DFT results

Cleavage fracture on a (111) plane decorated with Zr_Cu substitutional defects in cubic copper (Fm-3m) (4.52 Zr per nm² or 1 per 4 primitive cells of the plane, neutral cell, cut between atomic planes 2.06 Å apart) was studied in r2SCAN (remark: this method missed its lab check), where its E_seg per Zr atom (bulk → relaxed cleavage surface, negative values weaken cohesion) equals -0.92 eV and its relative change in relaxed work of separation with respect to the pure crystal equals -21.3 %.